{"formula": "thermal MoSi2 ALD on the Si termination of hexagonal MoSi2(10-11) with MoF5 in the first half-cycle and SiH3CH3 in the second", "case": "doses: 10 Pa for 2 s then 100 Pa for 10 s, with 5 s purges", "xc": "a mean-field microkinetic model on r²SCAN+rVV10//rev-vdW-DF2 (worse than guessing on published processes)", "remark": "this model missed its lab check; saturation is unsure, as dense layers rebuild the surface; self-limited growth, off the film's composition, with solid C favoured; the amount may depend on the film's assumed reach", "net number of Mo atoms deposited per unit area per cycle at 300 °C [atoms/nm²]": 3.1, "net number of Si atoms deposited per unit area per cycle at 300 °C [atoms/nm²]": 2.1}